Q: What does PBE give for a 2D sheet of hafnium tin selenide (HfSnSe4)?
A: The unit-cell parameter a is 3.781 Å, the cell parameter along the b axis is 6.745 Å, the mean nearest-neighbor separation is 2.707 Å, the vertical height h between the lowest and highest atoms is 3.187 Å and the average nearest-neighbor distance around Hf (CN = 6) is 2.701 Å.

Task: estimate the PBE result for the Na_i⁰ defect in monoclinic sodium aluminum phosphide (Na3AlP2) (space group C2/c, No. 15) (24-atom cell, from the pure elements) (remark: doubtful: it includes the strain energy of another functional's geometry).
Answer: E_form 1.17 eV